Calculated properties

crystal & symmetry & theory & result \\
\hline
Li$_{3}$IBr$_{2}$ & Cc & r2SCAN + spin-orbit coupling & energy separation of the spin-split valence bands 0.00 meV; spin-splitting energy ΔE (CB) 0.00 meV \\
PoO(SeO$_{3}$) & Ima2 & r2SCAN + spin-orbit coupling & energy separation of the spin-split valence bands 43 meV; spin-splitting energy ΔE (CB) 330 meV \\
C14H13N3O3 & Cc & r2SCAN + spin-orbit coupling & energy separation of the spin-split valence bands 0.00 meV; spin-splitting energy ΔE (CB) 0.00 meV \\
C$_{14}$H$_{17}$N$_{5}$O & P-1 & r2SCAN + spin-orbit coupling & energy separation of the spin-split valence bands 0.00 meV; valence-band spin-splitting strength α$_{v}$ 0.00 eV Å; spin-splitting energy ΔE (CB) 0.00 meV; SOC-induced spin-splitting parameter α (conduction band) 0.00 eV Å \\
C$_{16}$H$_{6}$O$_{10}$Ti$_{2}$ & I4$_{1}$22 & r2SCAN + spin-orbit coupling & energy separation of the spin-split valence bands 0.00 meV; spin-splitting energy ΔE (CB) 5 meV \\
Na2B2O4(OH)4·6H2O & P-1 & r2SCAN + spin-orbit coupling & energy separation of the spin-split valence bands 0.00 meV; valence-band spin-splitting strength α$_{v}$ 0.00 eV Å; spin-splitting energy ΔE (CB) 0.00 meV; SOC-induced spin-splitting parameter α (conduction band) 0.00 eV Å \\
YCuOS & P21 & r2SCAN + spin-orbit coupling & energy separation of the spin-split valence bands 0.00 meV; valence-band spin-splitting strength α$_{v}$ 0.08 eV Å; spin-splitting energy ΔE (CB) 0.00 meV \\
Pb$_{2}$P$_{2}$Se$_{6}$ & P2$_{1}$/c & r2SCAN + spin-orbit coupling & energy separation of the spin-split valence bands 0.00 meV; valence-band spin-splitting strength α$_{v}$ 0.00 eV Å; spin-splitting energy ΔE (CB) 0.00 meV; SOC-induced spin-splitting parameter α (conduction band) 0.00 eV Å \\
RbAg$_{2}$AuS$_{2}$ & C2/m & r2SCAN + spin-orbit coupling & energy separation of the spin-split valence bands 0.00 meV; valence-band spin-splitting strength α$_{v}$ 0.00 eV Å; spin-splitting energy ΔE (CB) 0.00 meV; SOC-induced spin-splitting parameter α (conduction band) 0.00 eV Å \\
Ac$_{2}$ZrN$_{2}$S$_{2}$ & I4/mmm & r2SCAN + spin-orbit coupling & energy separation of the spin-split valence bands 0.00 meV; valence-band spin-splitting strength α$_{v}$ 0.00 eV Å; spin-splitting energy ΔE (CB) 0.00 meV; SOC-induced spin-splitting parameter α (conduction band) 0.00 eV Å \\
C$_{9}$H$_{14}$Br$_{4}$ & P-1 & r2SCAN + spin-orbit coupling & energy separation of the spin-split valence bands 0.00 meV; valence-band spin-splitting strength α$_{v}$ 0.00 eV Å; spin-splitting energy ΔE (CB) 0.00 meV; SOC-induced spin-splitting parameter α (conduction band) 0.00 eV Å \\
K$_{2}$TiO$_{2}$S & C2/c & r2SCAN + spin-orbit coupling & energy separation of the spin-split valence bands 0.00 meV; valence-band spin-splitting strength α$_{v}$ 0.00 eV Å; spin-splitting energy ΔE (CB) 0.00 meV; SOC-induced spin-splitting parameter α (conduction band) 0.00 eV Å \\
CaCuScSe$_{3}$ & P2$_{1}$/m & r2SCAN + spin-orbit coupling & energy separation of the spin-split valence bands 0.00 meV; valence-band spin-splitting strength α$_{v}$ 0.00 eV Å; spin-splitting energy ΔE (CB) 0.00 meV; SOC-induced spin-splitting parameter α (conduction band) 0.00 eV Å \\
K2HfCl2F4 & C2/m & r2SCAN + spin-orbit coupling & energy separation of the spin-split valence bands 0.00 meV; valence-band spin-splitting strength α$_{v}$ 0.00 eV Å; spin-splitting energy ΔE (CB) 0.00 meV; SOC-induced spin-splitting parameter α (conduction band) 0.00 eV Å \\
C$_{12}$H$_{15}$NO$_{5}$ & P2$_{1}$ & r2SCAN + spin-orbit coupling & energy separation of the spin-split valence bands 0.00 meV; spin-splitting energy ΔE (CB) 0.00 meV \\
C$_{5}$H$_{9}$NOS & P2$_{1}$/c & r2SCAN + spin-orbit coupling & energy separation of the spin-split valence bands 0.00 meV; valence-band spin-splitting strength α$_{v}$ 0.00 eV Å; spin-splitting energy ΔE (CB) 0.00 meV; SOC-induced spin-splitting parameter α (conduction band) 0.00 eV Å \\
NbOBr$_{2}$Cl & C2 & r2SCAN + spin-orbit coupling & energy separation of the spin-split valence bands 19 meV; valence-band spin-splitting strength α$_{v}$ 0.12 eV Å; spin-splitting energy ΔE (CB) 5 meV \\
YScCS & P6$_{3}$mc & r2SCAN + spin-orbit coupling & energy separation of the spin-split valence bands 0.00 meV; spin-splitting energy ΔE (CB) 0.00 meV; SOC-induced spin-splitting parameter α (conduction band) 0.05 eV Å \\
PtSnSe$_{4}$ & C2/m & r2SCAN + spin-orbit coupling & energy separation of the spin-split valence bands 0.00 meV; valence-band spin-splitting strength α$_{v}$ 0.00 eV Å; spin-splitting energy ΔE (CB) 0.00 meV; SOC-induced spin-splitting parameter α (conduction band) 0.00 eV Å \\
Ra2Sc2O5 & Pbam & r2SCAN + spin-orbit coupling & energy separation of the spin-split valence bands 0.00 meV; valence-band spin-splitting strength α$_{v}$ 0.00 eV Å; spin-splitting energy ΔE (CB) 0.00 meV; SOC-induced spin-splitting parameter α (conduction band) 0.00 eV Å \\
CaLa2SnO6 & R-3 & r2SCAN + spin-orbit coupling & energy separation of the spin-split valence bands 0.00 meV; valence-band spin-splitting strength α$_{v}$ 0.00 eV Å; spin-splitting energy ΔE (CB) 0.00 meV; SOC-induced spin-splitting parameter α (conduction band) 0.00 eV Å \\
C$_{22}$H$_{10}$O$_{4}$ & P-1 & r2SCAN + spin-orbit coupling & energy separation of the spin-split valence bands 0.00 meV; valence-band spin-splitting strength α$_{v}$ 0.00 eV Å; spin-splitting energy ΔE (CB) 0.00 meV; SOC-induced spin-splitting parameter α (conduction band) 0.00 eV Å \\
Li5CoH8 & Cmmm & r2SCAN + spin-orbit coupling & energy separation of the spin-split valence bands 0.00 meV; valence-band spin-splitting strength α$_{v}$ 0.00 eV Å; spin-splitting energy ΔE (CB) 0.00 meV; SOC-induced spin-splitting parameter α (conduction band) 0.00 eV Å \\
Rb$_{2}$NaLiS$_{2}$ & Ibam & r2SCAN + spin-orbit coupling & energy separation of the spin-split valence bands 0.00 meV; valence-band spin-splitting strength α$_{v}$ 0.00 eV Å; spin-splitting energy ΔE (CB) 0.00 meV; SOC-induced spin-splitting parameter α (conduction band) 0.00 eV Å \\
Zn2ScAsO6 & C2/c & r2SCAN + spin-orbit coupling & energy separation of the spin-split valence bands 0.00 meV; valence-band spin-splitting strength α$_{v}$ 0.00 eV Å; spin-splitting energy ΔE (CB) 0.00 meV; SOC-induced spin-splitting parameter α (conduction band) 0.00 eV Å \\
Cs$_{2}$NaGaP$_{2}$ & Ibam & r2SCAN + spin-orbit coupling & energy separation of the spin-split valence bands 0.00 meV; valence-band spin-splitting strength α$_{v}$ 0.00 eV Å; spin-splitting energy ΔE (CB) 0.00 meV; SOC-induced spin-splitting parameter α (conduction band) 0.00 eV Å \\
GeNb$_{2}$O$_{6}$ & C2/c & r2SCAN + spin-orbit coupling & energy separation of the spin-split valence bands 0.00 meV; valence-band spin-splitting strength α$_{v}$ 0.00 eV Å; spin-splitting energy ΔE (CB) 0.00 meV; SOC-induced spin-splitting parameter α (conduction band) 0.00 eV Å \\
KNaLaNbO5 & P4/nmm & r2SCAN + spin-orbit coupling & energy separation of the spin-split valence bands 0.00 meV; valence-band spin-splitting strength α$_{v}$ 0.00 eV Å; spin-splitting energy ΔE (CB) 0.00 meV; SOC-induced spin-splitting parameter α (conduction band) 0.00 eV Å \\
RbRhAs$_{2}$O$_{7}$ & P-1 & r2SCAN + spin-orbit coupling & energy separation of the spin-split valence bands 0.00 meV; valence-band spin-splitting strength α$_{v}$ 0.00 eV Å; spin-splitting energy ΔE (CB) 0.00 meV; SOC-induced spin-splitting parameter α (conduction band) 0.00 eV Å \\
ScHO & F-43m & r2SCAN + spin-orbit coupling & energy separation of the spin-split valence bands 0.00 meV; spin-splitting energy ΔE (CB) 0.00 meV \\
rhombohedral RbLi2AsI6 & R-3 & r2SCAN + spin-orbit coupling & energy separation of the spin-split valence bands 0.00 meV; valence-band spin-splitting strength α$_{v}$ 0.00 eV Å; split-off gap in the conduction band 0.14 eV; spin-splitting energy ΔE (CB) 0.00 meV; SOC-induced spin-splitting parameter α (conduction band) 0.00 eV Å \\
NaSeO$_{2}$ & P2/c & r2SCAN + spin-orbit coupling & energy separation of the spin-split valence bands 0.00 meV; valence-band spin-splitting strength α$_{v}$ 0.00 eV Å; spin-splitting energy ΔE (CB) 0.00 meV; SOC-induced spin-splitting parameter α (conduction band) 0.00 eV Å \\